Crystal	Space group	Case	Theory	Remark	Result
Ti2N	P4_2/mnm, tetragonal	Zr_Ti defect, Δμi ≤ 0 and vacancy E_f ≥ 0 as the only bounds on the rich limits, no limits from other compounds	PBEsol on r2SCAN geometries	not checked against measurements	dissolution energy of Zr from bulk Zr (Ti-rich) 0.59 eV; dissolution energy of Zr from bulk Zr (N-rich) -1.62 eV
TiN	Fm-3m, cubic	Ga_N defect, Δμi ≤ 0 and vacancy E_f ≥ 0 as the only bounds on the rich limits, no limits from other compounds	PBEsol on r2SCAN geometries	not checked against measurements	dissolution energy of Ga from bulk Ga (Ti-rich) 4.56 eV; dissolution energy of Ga from bulk Ga (N-rich) 7.10 eV
Pt atom dissolved interstitially in amorphous Ta50N32O18	-	largest interstitial voids as initial sites, relaxed, arithmetic mean over sites	RPBE on r2SCAN geometries	not checked against measurements; a learned potential made the glass; the glass settled further at some sites	dissolution energy relative to bulk Pt 0.56 eV
a-SiOC with 9% C and no H, with a single Y interstitial	-	total cell charge 0, mean over cells of the lowest-energy site	r2SCAN meta-GGA	not checked against measurements; the glass is a bond-switching model	dissolution energy relative to bulk Y -0.62 eV; solution energy with a gas-phase Y atom as reference -4.73 eV
Pt	Fm-3m, cubic	I bound to a monovacancy, I coordinated by 12 Pt, vacancy formation energy included, I referenced to gas-phase I2	r2SCAN meta-GGA	not checked against measurements; run without spin, though r2SCAN would give the crystal moments	E_sol (no ZPE) 2.57 eV; ZPE-corrected solution energy 2.57 eV
Ni2Al3	P-3m1	Bi on Al's site, the lowest of the inequivalent sites, rich limits set by the pure elements or spontaneous vacancies, ignoring other compounds	r2SCAN meta-GGA	not checked against measurements	dissolution energy of Bi from bulk Bi (Ni-rich) 1.00 eV; dissolution energy of Bi from bulk Bi (Al-rich) 2.07 eV
Ti	P6_3/mmc, hexagonal	P bound to a monovacancy, relative to the vacancy-free host, P adjacent to 12 Ti, PH3 as P source and H2 as by-product	r2SCAN meta-GGA	not checked against measurements	E_sol (no ZPE) -1.79 eV; ZPE-corrected solution energy -1.99 eV
WN	Pm-3m, cubic	Mg_W defect, Δμi ≤ 0 and vacancy E_f ≥ 0 as the only bounds on the rich limits, no limits from other compounds	RPBE on r2SCAN geometries	not checked against measurements	dissolution energy of Mg from bulk Mg (W-rich) 1.16 eV; dissolution energy of Mg from bulk Mg (N-rich) 0.68 eV